Task: estimate the r2SCAN meta-GGA result for Cu4InMg [F-43m, cubic].
Answer: formation energy -0.12 eV/atom

Q: What does r2SCAN meta-GGA give for K3PtC2 [P-31m]?
A: The formation energy is -0.12 eV/atom.

Task: estimate the r2SCAN meta-GGA result for alpha-Sb2Te3 (temperature: 600, doping: 20).
Answer: two-signed Seebeck coefficient at 600 K 0 μV/K and ratio of the best axis's power factor to that of a mix of grains, with electrons 1.38

Q: What does PBEsol with the coupling to phonons give for Y3ScZn4 [Im-3m]?
A: The Sommerfeld coefficient γ is 47.66 mJ/(mol K²).

Q: What does a fit to the RPA's screening (on r2SCAN's bands) give for AgCd3LuSe5 [P3m1, trigonal]?
A: The inverse range of the screening is 1.20 Å⁻¹.

Q: What does r2SCAN meta-GGA give for WPt [Pmma]?
A: The density is 20.63 g/cm³, the energy above competing phases is 18 meV/atom, the cohesive energy is 7.07 eV/atom and the states at Fermi level is 0.60 per eV per atom.

Q: What does r2SCAN, of the electrons alone, at long wavelengths give for ScHO [I41md]?
A: The refractive index is 1.975 and the birefringence is 0.004.

Q: What does r2SCAN+rVV10 give for B2C2La [P4/mbm, tetragonal]?
A: The highest plasma frequency of any direction is 5.20 eV and the difference between the highest and the lowest plasma frequency is 1.55 eV.

Task: estimate the r2SCAN meta-GGA result for RhSe3Y [Cmcm, orthorhombic].
Answer: formation energy -1.30 eV/atom

Q: What does r2SCAN+rVV10 give for BrCl4K [I4/mcm, tetragonal]?
A: The density is 2.50 g/cm³, the energy above competing phases is 61 meV/atom and the cohesive energy is 2.12 eV/atom.

Q: What does r2SCAN, from the optical spectrum give for Cu3ZnS8 [R-3]?
A: The plasma energy of the free electrons is 3.48 eV.

Q: What does r2SCAN meta-GGA give for SrPt2Sn2 [C2/m]?
A: The volume is 24.0 Å³/atom.

Q: What does HSE06 hybrid DFT give for CsMoNbO6 [Ima2, orthorhombic]?
A: The static dielectric constant is 36.1.

Q: What does DFT (PBEsol) give for HMgN [P4/nmm, tetragonal]?
A: The change of the gap with temperature near 300 K at a fixed lattice is -0.712 meV/K, the electronic permittivity in PBEsol is 3.7, the static permittivity in PBEsol is 6.6 and the mean energy of the polar phonons in PBEsol is 80 meV.

Task: estimate the r2SCAN meta-GGA result for GaPd2 [Pnma, orthorhombic] (wavelength: 633, thickness: 10).
Answer: yellowness b* 7, chroma C* 7, share of sunlight that a flat surface absorbs 37 %, transmittance of daylight through a film 10 nm thick 26 %, width of the hyperbolic range of photon energy 0.00 eV and contrast of the reflectance between polarisations at 633 nm 5 points

Task: estimate the GW (G0W0 from r2SCAN) result for VSbO4 [P21/m].
Answer: calculated band gap 3.76 eV